{"formula": "wurtzite AlN", "sg": "P6_3mc, #186", "case": "Ge–vacancy defect pair (Ge_{Al}–V_{Al}), charge +1, spin 3/2, about Cs symmetry, nucleus: Al with 4 N at 1.87 to 1.88 Å, 1.88 Å from the atom with the most spin, mean of 2 alike", "xc": "r2SCAN on HSE06 geometries", "remark": "the isotropic part lacks core polarization", "isotropic ²⁷Al hyperfine coupling a [MHz]": -9.57, "axial ²⁷Al hyperfine coupling b (A∥ = a + 2b) [MHz]": 0.34}
{"formula": "alpha-Al2O3", "sg": "R-3c", "case": "Cr on Al's site, charge -1, spin 2, about C1 symmetry, nucleus: Al with 6 O at 1.81 to 1.99 Å, 3.2 Å from the atom with the most spin", "xc": "PBEsol on HSE06 geometries", "remark": "the isotropic part lacks core polarization", "isotropic ²⁷Al hyperfine coupling a [MHz]": 4.00, "axial ²⁷Al hyperfine coupling b (A∥ = a + 2b) [MHz]": 0.64}
{"formula": "h-BN", "case": "Al–B defect pair (Al_{B}–B_{N}), at the measured lattice, charge -1, spin 1/2, about Cs symmetry, nucleus: Al with 3 N at 1.77 to 2.05 Å and 1 B at 1.91 Å, part of the defect, 1.91 Å from the atom with the most spin", "xc": "HSE06", "remark": "the isotropic part lacks core polarization", "isotropic ²⁷Al hyperfine coupling a [MHz]": 273, "axial ²⁷Al hyperfine coupling b (A∥ = a + 2b) [MHz]": 23.6}